Computed values

Crystal  System  Theory  Result
aqueous [Pb(C2H3N3)2(H2O)3]²⁺  roughly square pyramidal, singlet, ligand bound by 2 ring N, protonated at ring N ×2; ligand, in any protonation state: 1,2,4-triazole  ωB97M-V/SMD//B3LYP-D4 with no outer waters  IAO charge on Pb 1.27 e; mean intrinsic atomic orbital charge per 1,2,4-triazole ligand 0.27 e; average intrinsic atomic orbital (IAO) charge per coordinated water molecule 0.06 e; most positive IAO partial charge among the hydrogen atoms 0.422 e
aqueous [Pb(HSO4)(H2O)5]⁺  roughly octahedral, singlet, ligand bound by 1 sulfuryl O, protonated at sulfuryl O; ligand, in any protonation state: sulfate  ωB97M-V/SMD//B3LYP-D4 with no outer waters  IAO charge on Pb 1.33 e; intrinsic atomic orbital charge on the hydrogen sulfate ligand -0.89 e; average intrinsic atomic orbital (IAO) charge per coordinated water molecule 0.11 e; most positive IAO partial charge among the hydrogen atoms 0.432 e